Calculated properties

According to r2SCAN+rVV10 with HSE06 band edges, Pa-3 SrN2O6(111) on P63/mmc MoTe2(0001) has a VBO (SrN2O6 − MoTe2) of -4.67 eV and a CBO (SrN2O6 − MoTe2) of -0.10 eV.